Computed values

Cu replacing Pt in Ru5Pt4 (I4/mmm, tetragonal) (1 in 12) was studied in r2SCAN+rVV10 (remark: doubtful: it includes the strain energy of another functional's geometry), where its substitutional energy equals 0.80 eV. KAu3Sn3(100) (Pmmn, orthorhombic) (4.7 Å film) was studied in vdW-DF-C09, where its electron affinity (EA) equals 3.24 eV. A neutral native Zn interstitial in Pd3ZnO6 (Cmmm, orthorhombic) (40-atom cell, from the pure elements) was studied in HSE (remark: doubtful: it includes the strain energy of another functional's geometry), where its energy of formation equals 1.60 eV. Neutral Pt on the Ni site in MoPtPdNi (P4mm, tetragonal) (32-atom cell) was studied in optPBE-vdW, where its mean density of states in a window of roughly ±0.4 eV centred on E_F equals 0.888 states/eV per atom.